crystal, symmetry, case, functional, remark, substitution energy [eV]
Nb3Au2, "I4/mmm, no. 139", "substitutional vanadium on the Nb site (next to 2 Au and 12 Nb), site fraction 1/15", PBEsol, -, 0.34
SrTa4O11, "P6_322, no. 182", "substitutional Hf on the Ta site (Hf_Ta) (site 2 of 2), site fraction 1/8", mBEEF, doubtful: it includes the strain energy of another functional's geometry, 0.29
ScFe6Ga6, C2/m, "Al substituting for Ga (site 2 of 3), 1 in 12", r²SCAN, -, -0.21
ZrSiO4, I41/amd, "Se substituting for Si, 1 in 6", SCAN, doubtful: it includes the strain energy of another functional's geometry, 8.56
HgZn3SeTe3, P3m1, "Bi substituting for Te (next to 1 Hg and 3 Zn), 1 in 12", r2SCAN+rVV10, -, 1.66
Ca2Ta2O7, "Fd-3m, no. 227", "substitutional Zn on the Ca site (Zn_Ca), site fraction 1/8", SevenNet-l3i5 (machine-learned potential), -, 3.79
ZrPt3Se5Te3, "P3m1, no. 156", "substitutional Br on the Se site (Br_Se) (site 5 of 5), site fraction 1/15", LDA, doubtful: it includes the strain energy of another functional's geometry, -0.53
B2 PdAl, -, "substitutional Mg on the Pd site (Mg_Pd), site fraction 1/16", rev-vdW-DF2, doubtful: it includes the strain energy of another functional's geometry, 2.05
Mg2ZnBN3, "P6_3/mmc, no. 194", "substitutional Li on the Zn site (Li_Zn), site fraction 1/6", r2SCAN+rVV10, -, 0.43
AuAg5In2, Pbam, "Cu substituting for Ag (site 3 of 3), 1 in 20", r²SCAN, -, 0.33
ordered Ge1.5Si3.5C, "Cm, no. 8", "substitutional S on the C site (S_C) (next to 2 Ge and 2 Si), site fraction 1/6", HSE06, doubtful: it includes the strain energy of another functional's geometry, -0.11
MnCo2CuN, "P2/m, no. 10", "substitutional Ni on the Cu site (Ni_Cu), site fraction 1/6", PBEsol, -, -0.08